DFT results

wurtzite zinc monoxide [P6_3mc], (Al_Zn–Al_Zn) defect complex
functional: HSE06
remark: shallow levels aren't counted
charge state with the lowest formation energy at every E_F in the gap: 2 e